{"formula": "clean Cu(111)", "case": "surface Cu atom (bonded to 9 Cu, and to W of the adsorbate; 0.1 Å below the adsorbate-free surface's top heavy atom) beside reacted WO2Cl2 (split into ClO2W (on Cu) and Cl (on Cu)), surface coverage 1.14 nm⁻²", "xc": "r²SCAN on r²SCAN+rVV10 geometries", "remark": "other products may be lower", "ground-state Bader charge of Cu [e]": -0.20, "final-state Bader charge of Cu, including the core-hole charge [e]": 0.29}